Calculated properties

According to HSE06, BaSn3O4(21-30) in No. 190 (Sn-terminated, with Sn, SnO2 (out of Sn2O2) and 2 O beneath, from the bulk band edges) has an E_vac − E_VBM of 5.3 eV.